DFT results

With DFT (r2SCAN), we obtain for La2IrPdAu (P4/nmm) a field gradient Vzz (Pd) of 7.29 ×10²¹ V/m², a field gradient's asymmetry (Pd) of 0.00, a quadrupole coupling size (Pd) of 116 MHz and a highest NQR line (Pd) of 34.9 MHz.
With DFT (r2SCAN), we obtain for tetragonal LaZn2Ge2 (lanthanum zinc germanide) (I4/mmm) a field gradient Vzz (La) of 0.05 ×10²¹ V/m², a field gradient's asymmetry (La) of 0.00, a quadrupole coupling size (La) of 0.249 MHz, a highest NQR line (La) of 0.053 MHz, a field gradient Vzz (Zn) of -2.49 ×10²¹ V/m² and a field gradient's asymmetry (Zn) of 0.00.
Calculations on tetragonal La4SnP2 (lanthanum tin phosphide) (I-42d) with r²SCAN+rVV10 yield a field gradient Vzz (La) of 9.30 ×10²¹ V/m², a field gradient's asymmetry (La) of 0.93, a quadrupole coupling size (La) of 46.3 MHz, a highest NQR line (La) of 9.01 MHz, a field gradient Vzz (Sn) of 0.26 ×10²¹ V/m² and a field gradient's asymmetry (Sn) of 0.00.
With DFT (r2SCAN), we obtain for tetragonal Y2PdPt4Si3 (yttrium palladium platinum silicide) (P-4m2) a field gradient Vzz (Y) of 4.10 ×10²¹ V/m², a field gradient's asymmetry (Y) of 0.05, a field gradient Vzz (Pd) of 1.19 ×10²¹ V/m², a field gradient's asymmetry (Pd) of 0.00, a quadrupole coupling size (Pd) of 18.9 MHz and a highest NQR line (Pd) of 5.68 MHz.
With DFT (r2SCAN), we obtain for hexagonal intermetallic ZrCu3Al2 (P6/mmm) a field gradient Vzz (Zr) of 5.02 ×10²¹ V/m², a field gradient's asymmetry (Zr) of 0.00, a quadrupole coupling size (Zr) of 21.4 MHz, a highest NQR line (Zr) of 6.41 MHz, a field gradient Vzz (Cu) of 3.08 ×10²¹ V/m² and a field gradient's asymmetry (Cu) of 0.05.
With r²SCAN+rVV10, we obtain for Ba2SiP2 (P21/c) a field gradient Vzz (Si) of 2.35 ×10²¹ V/m² and a field gradient's asymmetry (Si) of 0.22.
Calculations on tetragonal ZrVP (zirconium vanadium phosphide) (P4/nmm) with DFT (r2SCAN) yield a field gradient Vzz (Zr) of -4.33 ×10²¹ V/m², a field gradient's asymmetry (Zr) of 0.00, a quadrupole coupling size (Zr) of 18.4 MHz, a highest NQR line (Zr) of 5.53 MHz, a field gradient Vzz (V) of 1.89 ×10²¹ V/m² and a field gradient's asymmetry (V) of 0.00.
With DFT (r2SCAN), we obtain for orthorhombic CsDy2Cu3S5 (cesium dysprosium copper sulfide) (Cmcm) a field gradient Vzz (Cs) of 10.0 ×10²¹ V/m², a field gradient's asymmetry (Cs) of 0.62, a quadrupole coupling size (Cs) of 0.833 MHz and a highest NQR line (Cs) of 0.171 MHz.